DFT results

At the HSE level, the (11-20) surface of Mg2Pb3S3Se2 (R3m) (6.0 Å film) shows an electron affinity χ of 3.98 eV.

At the LDA level, Ga6S2SeTe3 (No. 8) shows an electron effective mass of 0.33 m_0.